First-principles data

1. Hf3Pd2Cu2As4 (space group Pm): r2SCAN meta-GGA number of electrons in occupied 4s states per As atom 1.5, centroid of the occupied As 4s PDOS (EF = 0) -12.30 eV, number of electrons in occupied 4p states per As atom 3.8, centroid of the occupied As 4p PDOS (EF = 0) -4.42 eV
2. Rb2ReBr5Cl (space group I4mm): r2SCAN+rVV10 number of electrons in occupied 3p states per Cl atom 5.5, DOS-weighted average of E − E_VBM over occupied Cl 3p states -2.86 eV
3. CaMo₂Si₂C (space group P4/mmm): r2SCAN meta-GGA number of electrons in occupied 4d states per Mo atom 5.3, centroid of the occupied Mo 4d PDOS (EF = 0) -3.08 eV, number of electrons in occupied 3p states per Si atom 3.0, centroid of the occupied Si 3p PDOS (EF = 0) -3.41 eV, number of electrons in occupied 2p states per C atom 3.2, centroid of the occupied C 2p PDOS (EF = 0) -4.28 eV
4. LaIr2P2 (space group I4/mmm): r2SCAN meta-GGA number of electrons in occupied 5d states per La atom 2.3, centroid of the occupied La 5d PDOS (EF = 0) -3.25 eV, number of electrons in occupied 4f states per La atom 0.2, centroid of the occupied La 4f PDOS (EF = 0) -2.12 eV, number of electrons in occupied 5d states per Ir atom 7.9, centroid of the occupied Ir 5d PDOS (EF = 0) -3.36 eV
5. YTi2Rh3 (space group P4/mmm): r2SCAN meta-GGA number of electrons in occupied 4d states per Y atom 2.1, centroid of the occupied Y 4d PDOS (EF = 0) -2.08 eV, number of electrons in occupied 3d states per Ti atom 2.7, centroid of the occupied Ti 3d PDOS (EF = 0) -2.88 eV, number of electrons in occupied 4d states per Rh atom 8.3, centroid of the occupied Rh 4d PDOS (EF = 0) -3.19 eV
6. Rb2HgAuI6 (space group C2/m): r2SCAN+rVV10 number of electrons in occupied 5p states per I atom 5.5, DOS-weighted average of E − E_VBM over occupied I 5p states -2.41 eV
7. HfCrB₂ (space group Amm2): r2SCAN meta-GGA number of electrons in occupied 5d states per Hf atom 3.0, centroid of the occupied Hf 5d PDOS (EF = 0) -3.29 eV, number of electrons in occupied 3d states per Cr atom 5.1, centroid of the occupied Cr 3d PDOS (EF = 0) -2.18 eV, number of electrons in occupied 2p states per B atom 2.5, centroid of the occupied B 2p PDOS (EF = 0) -4.60 eV
8. NaSrIrCl₆ (space group P3̄1c): r2SCAN+rVV10 number of electrons in occupied 5d states per Ir atom 7.4, DOS-weighted average of E − E_VBM over occupied Ir 5d states -2.14 eV, number of electrons in occupied 3p states per Cl atom 5.5, DOS-weighted average of E − E_VBM over occupied Cl 3p states -3.01 eV
9. TlBiCuCl₆ (space group C2): r2SCAN+U+rVV10 number of electrons in occupied 3d states per Cu atom 9.3, DOS-weighted average of E − E_VBM over occupied Cu 3d states -3.61 eV, number of electrons in occupied 3p states per Cl atom 5.5, DOS-weighted average of E − E_VBM over occupied Cl 3p states -2.06 eV
10. LaAg₃F₆ (space group P2₁/c): r2SCAN meta-GGA number of electrons in occupied 2p states per F atom 5.6, DOS-weighted average of E − E_VBM over occupied F 2p states -3.29 eV
11. C₄H₃Cl₄O₄Rb (space group P1̄): r2SCAN+rVV10 number of electrons in occupied 4p states per Rb atom 6.0, DOS-weighted average of E − E_VBM over occupied Rb 4p states -8.42 eV, number of electrons in occupied 1s states per H atom 0.6, DOS-weighted average of E − E_VBM over occupied H 1s states -6.46 eV, number of electrons in occupied 2p states per C atom 2.2, DOS-weighted average of E − E_VBM over occupied C 2p states -5.86 eV
12. K₂NaAgF₆ (space group Fm3̄m): r2SCAN meta-GGA number of electrons in occupied 3p states per K atom 6.0, DOS-weighted average of E − E_VBM over occupied K 3p states -10.95 eV, number of electrons in occupied 4d states per Ag atom 8.9, DOS-weighted average of E − E_VBM over occupied Ag 4d states -3.69 eV, number of electrons in occupied 2p states per F atom 5.7, DOS-weighted average of E − E_VBM over occupied F 2p states -2.33 eV
13. VCrC (space group P21/c): r2SCAN meta-GGA number of electrons in occupied 3d states per V atom 3.8, centroid of the occupied V 3d PDOS (EF = 0) -2.36 eV, number of electrons in occupied 3d states per Cr atom 5.0, centroid of the occupied Cr 3d PDOS (EF = 0) -2.53 eV, number of electrons in occupied 2p states per C atom 3.3, centroid of the occupied C 2p PDOS (EF = 0) -4.71 eV
14. C₁₆H₁₈N₄O₄ (space group P1̄): r2SCAN+rVV10 number of electrons in occupied 2p states per N atom 3.3, DOS-weighted average of E − E_VBM over occupied N 2p states -4.06 eV
15. Tl₂ThI₂Br₄ (space group C2/m): r2SCAN+rVV10 number of electrons in occupied 6s states per Tl atom 2.0, DOS-weighted average of E − E_VBM over occupied Tl 6s states -3.57 eV, number of electrons in occupied 6p states per Tl atom 0.8, number of electrons in occupied 6d states per Th atom 2.2, number of electrons in occupied 5f states per Th atom 0.6, DOS-weighted average of E − E_VBM over occupied Th 5f states -0.95 eV
16. Sr₂BiPdO₆ (space group P2₁/c): r2SCAN meta-GGA number of electrons in occupied 6s states per Bi atom 1.2, centroid of the occupied Bi 6s PDOS (EF = 0) -9.48 eV, number of electrons in occupied 6p states per Bi atom 1.2, centroid of the occupied Bi 6p PDOS (EF = 0) -5.21 eV, number of electrons in occupied 4d states per Pd atom 8.0, centroid of the occupied Pd 4d PDOS (EF = 0) -3.75 eV
17. PtCuAu₂ (space group R3m): r2SCAN meta-GGA number of electrons in occupied 5d states per Pt atom 9.1, centroid of the occupied Pt 5d PDOS (EF = 0) -3.06 eV, number of electrons in occupied 3d states per Cu atom 9.8, centroid of the occupied Cu 3d PDOS (EF = 0) -2.40 eV, number of electrons in occupied 5d states per Au atom 9.7, centroid of the occupied Au 5d PDOS (EF = 0) -4.48 eV
18. Li₄Ca₃Mn₂N₆ (space group C2/m): r2SCAN meta-GGA number of electrons in occupied 3d states per Mn atom 5.3, DOS-weighted average of E − E_VBM over occupied Mn 3d states -3.41 eV, number of electrons in occupied 2p states per N atom 4.5, DOS-weighted average of E − E_VBM over occupied N 2p states -3.68 eV
19. C₁₄H₁₅Cl₂N₃Zn (space group P1̄): r2SCAN+rVV10 number of electrons in occupied 2p states per C atom 2.7, DOS-weighted average of E − E_VBM over occupied C 2p states -5.62 eV, number of electrons in occupied 3p states per Cl atom 5.7, DOS-weighted average of E − E_VBM over occupied Cl 3p states -2.35 eV
20. C₂₄H₃₁BN₉Tl (space group R3m): r2SCAN+rVV10 number of electrons in occupied 6s states per Tl atom 1.9, DOS-weighted average of E − E_VBM over occupied Tl 6s states -2.48 eV, number of electrons in occupied 6p states per Tl atom 0.6, DOS-weighted average of E − E_VBM over occupied Tl 6p states -2.22 eV, number of electrons in occupied 2p states per B atom 1.8, DOS-weighted average of E − E_VBM over occupied B 2p states -4.68 eV
21. L21 ScPt₂Sn: r2SCAN meta-GGA number of electrons in occupied 5p states per Sn atom 2.9, centroid of the occupied Sn 5p PDOS (EF = 0) -4.40 eV
22. TcRh₆Sn (space group P4/mmm): r2SCAN meta-GGA number of electrons in occupied 5p states per Sn atom 2.6, centroid of the occupied Sn 5p PDOS (EF = 0) -4.48 eV
23. Y₂Ni₂Ga₇Ge (space group I4mm): r2SCAN meta-GGA number of electrons in occupied 4d states per Y atom 2.3, centroid of the occupied Y 4d PDOS (EF = 0) -2.97 eV, number of electrons in occupied 3d states per Ni atom 8.9, centroid of the occupied Ni 3d PDOS (EF = 0) -2.51 eV, number of electrons in occupied 4s states per Ga atom 1.1, centroid of the occupied Ga 4s PDOS (EF = 0) -6.80 eV
24. SrNi5Sn3 (space group Cmcm): r2SCAN meta-GGA number of electrons in occupied 3d states per Ni atom 9.0, centroid of the occupied Ni 3d PDOS (EF = 0) -1.74 eV, number of electrons in occupied 5s states per Sn atom 1.5, centroid of the occupied Sn 5s PDOS (EF = 0) -7.96 eV, number of electrons in occupied 5p states per Sn atom 3.2, centroid of the occupied Sn 5p PDOS (EF = 0) -3.21 eV
25. Ba3Al2(PO4)4 (space group P-1): r2SCAN meta-GGA number of electrons in occupied 5p states per Ba atom 5.9, DOS-weighted average of E − E_VBM over occupied Ba 5p states -10.04 eV, number of electrons in occupied 3p states per Al atom 0.7, DOS-weighted average of E − E_VBM over occupied Al 3p states -5.19 eV, number of electrons in occupied 3p states per P atom 1.1, DOS-weighted average of E − E_VBM over occupied P 3p states -4.91 eV
26. MgGaBO4 (space group Cmcm): r2SCAN meta-GGA number of electrons in occupied 4s states per Ga atom 0.5, DOS-weighted average of E − E_VBM over occupied Ga 4s states -6.12 eV, number of electrons in occupied 4p states per Ga atom 0.8, DOS-weighted average of E − E_VBM over occupied Ga 4p states -4.15 eV, number of electrons in occupied 2p states per B atom 1.0, DOS-weighted average of E − E_VBM over occupied B 2p states -5.28 eV
27. TaNi₄Al₃ (space group R3̄m): r2SCAN meta-GGA number of electrons in occupied 5d states per Ta atom 4.1, centroid of the occupied Ta 5d PDOS (EF = 0) -3.39 eV, number of electrons in occupied 3d states per Ni atom 8.9, centroid of the occupied Ni 3d PDOS (EF = 0) -2.52 eV, number of electrons in occupied 3p states per Al atom 2.5, centroid of the occupied Al 3p PDOS (EF = 0) -4.32 eV
28. Ag8InGa4 (space group C2/m): r2SCAN meta-GGA number of electrons in occupied 4s states per Ga atom 1.4, centroid of the occupied Ga 4s PDOS (EF = 0) -6.18 eV, number of electrons in occupied 4p states per Ga atom 2.4, centroid of the occupied Ga 4p PDOS (EF = 0) -3.61 eV
29. Sc₂Ru₂Si₂C (space group C2/m): r2SCAN meta-GGA number of electrons in occupied 2p states per C atom 3.1, centroid of the occupied C 2p PDOS (EF = 0) -4.73 eV
30. cubic TiS2 (space group Fd-3m): r2SCAN meta-GGA number of electrons in occupied 3d states per Ti atom 2.6, number of electrons in occupied 3p states per S atom 4.5, centroid of the occupied S 3p PDOS (EF = 0) -2.87 eV
31. C₁₉H₁₄FN₃O₃ (space group P1̄): r2SCAN+rVV10 number of electrons in occupied 2p states per C atom 2.7, DOS-weighted average of E − E_VBM over occupied C 2p states -4.81 eV, number of electrons in occupied 1s states per H atom 0.7, DOS-weighted average of E − E_VBM over occupied H 1s states -5.56 eV, number of electrons in occupied 2p states per O atom 4.2, DOS-weighted average of E − E_VBM over occupied O 2p states -3.91 eV
32. EuTa₂O₆ (space group P4/mmm): r2SCAN meta-GGA number of electrons in occupied 5d states per Eu atom 0.8, centroid of the occupied Eu 5d PDOS (EF = 0) -5.83 eV, number of electrons in occupied 4f states per Eu atom 6.7, centroid of the occupied Eu 4f PDOS (EF = 0) -0.11 eV, number of electrons in occupied 5d states per Ta atom 2.3, centroid of the occupied Ta 5d PDOS (EF = 0) -6.95 eV